First-principles data

[r2SCAN+SOC] AsNb2P3W2 (Fmm2, no. 42), neutral V_W defect, simulation box of 24 atoms: mean density of states in a window of roughly ±0.4 eV centred on E_F = 0.304 states/eV per atom
[DFT-LDA] dhcp cobalt metal(0001) surface (P6_3/mmc, no. 194), 9.9 Å thick film: total magnetic moment per atom = 1.59 μ_B/atom
[AM05] TaZrN, (100) film, about 8 Å thick, with Al for the outermost Zr: WF = 3.96 eV
[vdW-DF-C09] LiFeAs (lithium iron arsenide) (P4/nmm, no. 129), (100) facet, 7.6 Å thick film (remark: doubtful: it includes the strain energy of another functional's geometry): surface energy = 1.51 J/m2
[GGA-PBE] HfN3Zr2 (P-3m1, no. 164): cell parameter a = 3.235 Å, unit-cell edge length c = 7.942 Å, crystallographic density D_x = 9.299 g/cm^3, avg. NN distance r_NN = 2.273 Å, shortest interatomic distance d_min = 2.260 Å
[GGA-PBE] Ruddlesden-Popper Ba2SnO4 (I4/mmm), (001) surface, 6.6 Å film: ionisation energy = 3.14 eV
[GGA-PBEsol] MnSbSe2I (C2/m), neutral Mn vacancy (next to 4 I and 2 Se), 30-atom cell: calculated ε(lowest unoccupied) − ε(highest occupied) = 0.000 eV
[PW91] HgZnS2O8 (Pm) (remark: doubtful): m_h* (harmonic average over directions) = 1.652 m₀
[rev-vdW-DF2] ILuPTl (R3m, no. 160): cell parameter a = 4.064 Å, unit-cell edge length c = 25.56 Å, crystallographic density D_x = 7.321 g/cm^3, avg. NN distance r_NN = 2.871 Å, mean interlayer spacing ⟨d⟩ = 8.521 Å
[GGA-PBE] HfO8Si2Ti (I-4m2, no. 119): volume per atom = 10.5 A^3/atom
[GGA-PBE] GeMoSi (I4mm, no. 107), neutral Ge_Mo defect, simulation box of 27 atoms: mean outward displacement of first-shell atoms from the defect site = 0.067 Å, displacement d_max of the most displaced host atom = 0.085 Å
[PBE+D3(BJ)] 1T-tantalum disulphide, free-standing 2D crystal, 4 monolayers: cleavage energy = 0.63 J/m2
[PBE+D3] ordered Ba0.75Sr0.25Si2 (C2/m, no. 12), In_Si defect (site 3 of 4), 1 out of 24: mean density of states in a window of roughly ±0.4 eV centred on E_F = 0.349 states/eV per atom
[RPBE] VIrO4 (Cmmm): mean density of states in a window of roughly ±0.2 eV centred on E_F = 0.504 states/eV per atom
[GGA-PBE] MnV(110) surface (Pm-3m, no. 221), 11.9 Å thick film (remark: doubtful): mean density of states in a window of roughly ±0.2 eV centred on E_F = 0.776 states/eV per atom
[BLYP] Ca2O6SnTi (P4/mmm, no. 123): m_h* (harmonic average over directions) = 1.221 m₀